crystal  space group  system  functional  remark  result
phosphorus-doped P6₃mc GaN with 1.39% substitution on the nitrogen sublattice (6.1×10²⁰ dopant atoms/cm³)  -  ordered neutral dopants, r2SCAN lattice parameters of the pristine host, site symmetry 3m  r2SCAN meta-GGA  not checked against measurements  average distance from P to its nearest neighbors 2.199 Å; smallest first-neighbour distance around phosphorus 2.196 Å; d_max(P–NN) 2.209 Å; P offset from the regular lattice position 0.02 Å; average first-shell distance around the replaced atom in the undoped lattice 1.948 Å
ordered Ga0.875Al0.125As  #216  Cd at the Al position, alloy with ordered site occupancies, growth conditions best suited to forming the defect, μ_Cd − μ_Cd(elemental) = -0.23 eV, μ_Al − μ_Al(elemental) = -1.15 eV  r2SCAN with HSE06 band edges + a hydrogenic model with r2SCAN's band mass  not checked against measurements  formation energy at the VBM for charge state 0 1.04 eV
gas-phase oxidative addition Cu(hfac) + SiH2Cl2 → Cu(SiH2Cl)(hfac)Cl  -  hfac: hexafluoroacetylacetonate  ωB97X-D3(BJ)  -  Cu Hirshfeld charge (first reactant) 0.47 e; d(Si–Cl) of the reacting bond in the second reactant 2.04 Å; Mayer bond index for the Si-Cl bond that reacts in the second reactant 1.18; charge on the silicon centre in the second reactant by Hirshfeld partitioning 0.35 e
CuCl(110) slab  -  ligand transfer Cl* + SiI(CH3)3 → I* + SiCl(CH3)3, which hands I to a top Cu atom (originally bonded to 3 Cl), surface unit cell of 1.60 nm²  HSE06-D3(BJ)//r2SCAN+rVV10  r2SCAN+rVV10 missed its lab check on barriers; the whole slab distorted, so it may not be the real surface  intrinsic barrier from the adsorbed state 1.24 eV; TS energy relative to separated reactants 0.28 eV; reverse barrier height referenced to the adsorbed products 0.95 eV; E_a,overall (largest rise from any state to a later one, incl. desorption) 1.24 eV
AlNi  #221  vacancy-mediated Ir diffusion, solute Ir substituted for Al plus an Al vacancy as the starting pair, whose minimum-energy configuration has Ir on the Ni site, rich conditions bounded by the pure elements or by vacancies forming spontaneously, ignoring competing phases  optB86b-vdW on r2SCAN geometries  the same calculation in r2SCAN missed its lab check; a lower, disordered structure isn't counted; an upper bound; diffusion in real samples may be far faster  Q with thermal equilibrium vacancies (Ni-rich limit) 2.53 eV; Q with thermal equilibrium vacancies (Al-rich limit) 3.59 eV
ferromagnetic Ni(100) surface with one top-plane Ni atom replaced by Mg  -  -  rev-vdW-DF2  -  height h of Mg above the top atoms of the bare surface 0.52 Å; Δr(Mg) relative to the lattice site 0.52 Å; shortest Mg–Ni distance 2.58 Å; AIM atomic charge q_Mg 1.37 e; change in the slab's total magnetization -1.6 μ_B; largest host-lattice atomic displacement u_max 0.06 Å
reaction of Ta(CH3)Cl4 with HCl to form TaCl5 and CH4 in the gas phase  -  -  transition-state theory with Eckart tunneling on PBE0-D3(BJ)//ωB97X-D3(BJ)  the same calculation in ωB97M-V missed its lab check on rates  log10 of the high-pressure-limit rate constant (cm³ molecule⁻¹ s⁻¹) at 100 °C -17.0; log10 of the high-pressure-limit rate constant (cm³ molecule⁻¹ s⁻¹) at 200 °C -16.3; log10 of the high-pressure-limit rate constant (cm³ molecule⁻¹ s⁻¹) at 300 °C -15.8; log10 of the high-pressure-limit rate constant (cm³ molecule⁻¹ s⁻¹) at 400 °C -15.4
amorphous Ga-Zn oxide (Ga:Zn = 1:5)  -  O atom (neighbours Ga at 1.88 Å (which has 4 O), Zn at 1.94 Å (4 O), Zn at 2.05 Å (4 O), Zn at 2.27 Å (4 O); 2.79 Å from the defect) at an O vacancy (charge +2; the missing O was bonded to 4 Zn; nearest metals Zn at 2.1 Å, Zn at 2.6 Å, Zn at 2.7 Å, Zn at 2.8 Å and Zn at 3.4 Å), 1 eV broadening, energy scale calibrated to ZnO's measured peak  r2SCAN with a full core hole  such values missed their lab check; a learned potential made the glass  O K-edge onset energy (σ = 0.25 Mb) 531.81 eV; O K-edge XAS intensity-weighted average energy (IWAE, 528–548 eV) 538.67 eV; location of the 1st of 4 maxima in the O K-edge absorption cross-section 534.8 eV; E_peak (O K-edge XAS, 2nd of 4 peaks) 536.5 eV; energy of the 3rd of 4 peaks in the O K-edge XAS spectrum 538.1 eV; O K-edge XANES peak energy (peak 4 of 4) 541.5 eV
gaseous Ni(Me-amd)2  -  name: bis(N,N'-dimethylacetamidinato)nickel  G0W0@ωB97X-D3(BJ)//ωB97X-D3(BJ)  not checked against measurements  binding energy of occupied level 7, counted from the highest, with levels of like energy grouped 9.4 eV; binding energy of occupied level 8, counted from the highest, with levels of like energy grouped 10.3 eV; binding energy of occupied level 9, counted from the highest, with levels of like energy grouped 10.9 eV; binding energy of occupied level 10, counted from the highest, with levels of like energy grouped 11.2 eV; binding energy of occupied level 11, counted from the highest, with levels of like energy grouped 11.4 eV; binding energy of occupied level 12, counted from the highest, with levels of like energy grouped 11.7 eV
gaseous GaMe2(acac)  -  name: (acetylacetonato)dimethylgallium  G0W0@ωB97X-D3(BJ)//ωB97X-D3(BJ)  not checked against measurements  binding energy of occupied level 20, counted from the highest, with levels of like energy grouped 21.5 eV; binding energy of occupied level 21, counted from the highest, with levels of like energy grouped 22.9 eV; binding energy of occupied level 22, counted from the highest, with levels of like energy grouped 24.2 eV; binding energy of occupied level 23, counted from the highest, with levels of like energy grouped 25.0 eV; binding energy of occupied level 24, counted from the highest, with levels of like energy grouped 25.0 eV; binding energy of occupied level 25, counted from the highest, with levels of like energy grouped 25.2 eV
arsenic vacancy near the interface of (110)-oriented In0.5Ga0.5As with Al2O3  -  0.6 Å into the In0.5Ga0.5As from interface 1, the upper (110) face of In0.5Ga0.5As against Al2O3, at a site bonded to 1 Al + 2 Ga + 1 In  HSE06 hybrid DFT  one site in one model; a metastable level; includes a wider rearrangement of the stack; not converged with the cell's size; this method missed its lab check  trap energy E_T − E_V for the 0/-1 transition, with respect to the In0.5Ga0.5As valence band 0.18 eV; E_CBM(In0.5Ga0.5As) − ε(0/-1) 0.34 eV; trap energy E_T − E_V for the 0/-1 transition, with respect to the a-Al2O3 valence band 4.28 eV; E_c − E(0/-1), amorphous Al2O3 1.15 eV
Ir(111) surface step CH3CH2OH(a) → CH3CH2O(a) + H(a) (1.9 MeCp/nm² preadsorbed)  -  1.61 nm² surface supercell  rev-vdW-DF2  this method missed its lab check on clean surfaces' barriers; it binds differently on the clean surface; the clean surface's cell may differ in width  transition-state destabilisation relative to the clean surface, both energies referenced to the gas (positive = less stable) 0.08 eV